Calculated properties

| Crystal | Symmetry | Case | Method | Remark | Result |
|---|---|---|---|---|---|
| Cu2Pd5Cr | I4/mmm, tetragonal | cell parameters taken from CrNi5Cu2 | AM05 | - | electronic density of states near the Fermi level (within about 0.2 eV) 0.719 states/eV per atom; spin polarisation near the Fermi level 30.59 %; largest atomic spin magnetic moment 1.968 μB |
| Mo2Co4NbTa | P-4m2, tetragonal | - | DFT (PBEsol) | - | electronic density of states near the Fermi level (within about 0.2 eV) 1.296 states/eV per atom |
| Zr2MnIn | P4/mmm | - | DFT (r2SCAN) | - | mean atomic volume 19.1 A^3/atom |
| Sn2Rh2U | I4/mmm, tetragonal | - | SevenNet-0 (machine-learned potential) | not the ground state | mean atomic volume 21.8 A^3/atom |
| AuCsO | I4/mmm, tetragonal | - | BEEF-vdW | - | computed band gap Eg 1.54 eV |
| NaHCl2 | Pnnm | +1.5% uniaxial strain along [010] | TASK | - | mh* (harmonic average over directions) 1.901 m₀ |
| NaBaZnSb | F-43m | - | DFT (PBEsol) | doubtful | mean clamped-ion dielectric constant 23.62; isotropically averaged refractive index n(λ → ∞) 4.861 |
| SnInCa | P6_3/mmc, hexagonal | external pressure of 1.5 GPa | r2SCAN+SOC | - | electronic density of states near the Fermi level (within about 0.2 eV) 0.311 states/eV per atom |
| GaInB4As6 | Cm, monoclinic | uniaxial strain ∥ [001]: -3% | PET-OMat-S (machine-learned potential) | - | strain-induced change in total energy 8.612 meV per atom; uniaxial stress (tension positive) -5.260 GPa |
| CuZnP2O7 | C2 | - | AK13 | - | largest atomic spin magnetic moment 0.717 μB |
| Co3NiRu3 | R3m, rhombohedral | - | DFT (PBEsol) | - | density ρ 10.84 g/cm³; ⟨dNN⟩ 2.512 Å; cell length a 2.573 Å; c-axis lattice parameter 43.19 Å; mean bond length between the Ni site and its 12 nearest neighbours 2.572 Å |
| CsBH2F2 | P-4m2, tetragonal | Pmm2 ordered phase, 67% dissimilar pairs | SevenNet-l3i5 (machine-learned potential) | - | bulk modulus B 8 GPa |
| holmium monoselenide | I4/mmm, tetragonal | +3% uniaxial deformation along [100], cell otherwise fixed | PBEsol+SOC | - | electronic density of states near the Fermi level (within about 0.4 eV) 2.396 states/eV per atom; largest atomic spin magnetic moment 3.254 μB; largest orbital moment magnitude on any atom 3.949 μB |
| VCu3 | P63/mmc | - | MACE-MPA-0 (machine-learned potential) | not the ground state | mean atomic volume 12.7 A^3/atom |
| CsCl-type LaIn | Pm-3m | - | hybrid DFT (HSE06) | - | heat of formation -0.64 eV atom⁻¹ |
| MgRh6Pt | C2/m | - | MACE-MPA-0 (machine-learned potential) | - | mean atomic volume 14.4 A^3/atom |
| Sr4N2HBr | R-3m, rhombohedral | - | DFT (r2SCAN) | - | cell length a 3.879 Å; c-axis lattice parameter 40.93 Å; density ρ 4.292 g/cm³; ⟨dNN⟩ 2.723 Å |
| Tl2MnSnTe4 | I-42m | +2% biaxial strain in the (001) plane | DFT (r2SCAN) | - | net magnetic moment μ 0.00 Bohr magnetons per atom |
| KGeVCl6 | C2 | spins parallel | SCAN0 | - | largest atomic spin magnetic moment 1.900 μB |
| ZrTi5C4 | P3m1 | - | MACE-MPA-0 (machine-learned potential) | - | heat of formation -0.71 eV atom⁻¹ |
| Sc3HfCd4 | P4/mmm | - | HSE03+SOC | - | computed band gap Eg 0.00 eV |
| CdHg2Zn2S5 | R3m | at 8 GPa | PET-OMAD-S (machine-learned potential) | - | mean atomic volume 20.5 A^3/atom |
| IrMnTiGe | F-43m, cubic | - | HISS | - | computed band gap Eg 1.65 eV |
| Cs2CaZn2S4 | C2/m | +2% uniaxial strain along [010] | DSH+SOC | - | computed band gap Eg 4.48 eV |